{"formula": "otherwise hydrogen-covered silicon (001)-(2×1) surface", "case": "reaction PH3(g) → PH2* + H* (dissociative adsorption) at the two atoms of one dimer (bare Si and bare Si), slab model with a 2.36 nm² lateral cell", "xc": "transition-state theory on HSE06-D3(BJ)//r²SCAN+rVV10", "remark": "r2SCAN+rVV10 missed its lab check on barriers", "log10 r (r in s⁻¹ per free site), from the gas phase at 1 Torr and 1000 °C": 4.6, "common logarithm of the rate constant in s⁻¹ for the adsorbed reactant to cross the barrier at 400 °C": 8.2, "common logarithm of the rate constant in s⁻¹ for the adsorbed reactant to cross the barrier at 600 °C": 9.2, "common logarithm of the rate constant in s⁻¹ for the adsorbed reactant to cross the barrier at 800 °C": 9.9, "common logarithm of the rate constant in s⁻¹ for the adsorbed reactant to cross the barrier at 1000 °C": 10.3}
{"formula": "α-cristobalite SiO2(101) with single silanols (one OH per surface Si) at 4.9 per nm²", "case": "reaction O-Si(nPr)(OMe)2* + H → O-Si(nPr)(OMe)* + MeOH (ligand's removal by a hydrogen atom; following O-H* + Si(nPr)(OMe)3 → O-Si(nPr)(OMe)2* + MeOH; the grafted Si is bonded to one O of the surface), slab model with a 1.63 nm² lateral cell", "xc": "transition-state theory on r²SCAN+rVV10", "remark": "not checked against measurements", "log10 r (r in s⁻¹ per free site), from the gas phase at 1 Torr and 100 °C": -11.7, "log10 r (r in s⁻¹ per free site), from the gas phase at 1 Torr and 200 °C": -8.1, "log10 r (r in s⁻¹ per free site), from the gas phase at 1 Torr and 300 °C": -5.8, "log10 r (r in s⁻¹ per free site), from the gas phase at 1 Torr and 400 °C": -4.2}
{"formula": "otherwise hydrogen-covered silicon (001)-(2×1) surface", "case": "reaction GeCl4(g) → GeCl3* + Cl* (dissociative adsorption) at the two atoms of one dimer (bare Ge and bare Ge), slab model with a 2.36 nm² lateral cell", "xc": "transition-state theory on HSE06-D3(BJ)//r²SCAN+rVV10", "remark": "r2SCAN+rVV10 missed its lab check on barriers", "log10 r (r in s⁻¹ per free site), from the gas phase at 1 Torr and 400 °C": 3.8, "log10 r (r in s⁻¹ per free site), from the gas phase at 1 Torr and 600 °C": 3.4, "log10 r (r in s⁻¹ per free site), from the gas phase at 1 Torr and 800 °C": 3.1, "log10 r (r in s⁻¹ per free site), from the gas phase at 1 Torr and 1000 °C": 3.0, "common logarithm of the rate constant in s⁻¹ for the adsorbed reactant to cross the barrier at 400 °C": 10.8, "common logarithm of the rate constant in s⁻¹ for the adsorbed reactant to cross the barrier at 600 °C": 11.1}